compound	space group	method	remark	mixing energy relative to NiTi and NiZr in the I4/mmm structure [meV per atom]
ordered NiZr0.875Ti0.125	I4/mmm	EAM (force field)	doubtful	-17.03
ordered NiZr0.25Ti0.75	I4/mmm	SevenNet-l3i5 (machine-learned potential)	doubtful: the cell and its end members may not have kept one structure	31.75